Calculations on the reaction Ru(EtCp)(NC4H4) → Ru(EtCp)* + NC4H4* (Ru(EtCp)(NC4H4) = (ethylcyclopentadienyl)(pyrrolyl)ruthenium) on bare W(110) slab (1.13 nm² cell) with r²SCAN+rVV10 (remark: this method missed its lab check on barriers; a higher saddle may lie on the way; crowded by its periodic images; the adsorbed molecule has a nearly broken bond) yield an activation barrier (from the adsorbed state) of 1.37 eV.
With RPBE, we obtain for HBr on clean Rh(111) (coverage 1.01 per nm², intact) (remark: the same calculation in r2SCAN+rVV10 missed its lab check; at best metastable, as a reacted form is lower in r2SCAN+rVV10) an adsorption energy (negative if bound) of 0.02 eV.
Calculations on the gas-phase reaction GaF3(thf) → GaF3 + THF (thf: tetrahydrofuran) with CCSD(T)//PBE0-D3(BJ) yield a bond dissociation enthalpy at 298 K of 141.4 kJ/mol.
With r²SCAN, we obtain for H_i in amorphous InGaZnO$_{4}$ with a low mass density of 4.75 g/cm³ (charge +1, as a hydroxyl whose O is bonded to Zn at 2.01 Å, Ga at 2.15 Å, In at 2.30 Å, with the next O 1.84 Å from H) (remark: a learned potential made the glass; this method's wavenumbers just missed their lab check) a harmonic O-H stretch wavenumber of 3219 cm-1, a O-H bond length of 0.993 Å and a Bader charge of H of 0.61 e.
Calculations on the reaction SiMe3Cl → SiMe3* + Cl* (dissociative adsorption) on clean buckled-dimer Si(100)-p(2×2) (1.18 nm² cell) with r²SCAN+rVV10 (remark: this method missed its lab check on barriers) yield an activation barrier (from the adsorbed state) of 0.35 eV, a transition-state energy (relative to the separated reactants) of -0.33 eV, a reverse barrier of 1.92 eV and an overall barrier (largest rise from any state to a later one) of 0.35 eV.
Calculations on Mg-Zr co-doped wurtzite AlN with 8.33% Mg and 8.33% Zr on the cation sites (stress-free, one quasi-random Al40Mg4Zr4N48 cell) with PBEsol (remark: the same calculation in r2SCAN+rVV10 missed its lab check) yield an electromechanical coupling kt² of 12.1 %.
With PBE0-D3(BJ)//ωB97X-D3(BJ), we obtain for the gas-phase ligand exchange IrCp(CO)2 + AlH3 → IrH(CO)2 + AlH2Cp (remark: not checked against measurements) a reaction enthalpy at 298 K of 109.7 kJ/mol.
Calculations on an H atom (neighbours In at 1.78 Å (which has 5 O), Zn at 1.86 Å (4 O); nearest O at 2.48 and 2.55 Å) at interstitial H (charge -1; as H on metal; nearest metals In at 1.8 Å, Zn at 1.9 Å, In at 2.7 Å, Zn at 2.8 Å and Zn at 3.6 Å) in amorphous In-Ga-Zn oxide (In:Ga:Zn = 5:1:3) with r²SCAN (remark: such values missed their lab check, which had only other elements; a learned potential made the glass; usually not the lowest form at this charge) yield a quadrupole coupling C_Q of ²H of 0.047 MHz and a field-gradient asymmetry η of 0.57.